Computed values

crystal	space group	system	method	remark	result	expt.
TiTaNbRu3	Pmm2	at 2 GPa	PBEsol	-	maximum first-shell Nb–neighbour separation r_max 3.264 angstrom; relative volume change -0.779 %	-
Ru2NiSi6	P-3m1	-	LDA	-	cell volume per atom 14 Å³ per atom	-
HfSe2	#205	-	HSE06	-	theoretical band gap E_g 0.6 eV	HfSe2 (P-3m1): band gap = 1.13 eV
Sn2BiTaO6	#148	cell parameters taken from Pb2BiTaO6	LAK	-	hole effective mass (harmonic mean over directions) 0.651 m₀	-
NbZrCN	#160	pressurized to 2.5 GPa	PBE	-	DOS within ~0.2 eV of E_F 0.335 states/eV per atom; mean carrier speed at the Fermi energy 6.566 10⁵ m/s	-
SiO2	#181	-	LDA	-	average electron effective mass 0.53 m₀	SiO2 (amorphous): electron mass = 0.5 m_e (film, tunnelling effective mass, thermally grown thin oxide, Fowler-Nordheim tunnelling)
GeBi2STe3	#160	-	LDA	-	second-order elastic constant C44 37.00 GPa; Poisson's ratio (Hill) 0.245	-
Sc3GaO6	#146	pressurized to 20 GPa	r2SCAN+D3(BJ)-ATM	-	average electron effective mass 1.08 m₀	-
Sr2Cu3O5	#71	-3% equibiaxial strain in (100)	PBE+D3	-	DOS within ~0.2 eV of E_F 0.326 states/eV per atom	-
LiCH3O3	#33	(001) plane strained biaxially by -1.5%, remaining dimensions unchanged	PBE+D3(BJ)	doubtful	average electron effective mass 2.89 m₀	-
Nb3MoRu4	#47	pressurized to 10 GPa	r2SCAN	-	maximum first-shell Mo–neighbour separation r_max 2.964 angstrom; relative volume change -3.714 %	-
TaMoW2	#216	-	rev-vdW-DF2	-	second-order elastic constant C44 109.6 GPa; Poisson's ratio (Hill) 0.304; v_L (polycrystal) 5.165 km/s; transverse sound velocity v_t of the polycrystalline aggregate 2.743 km/s; Θ_D (elastic) 360.5 K	-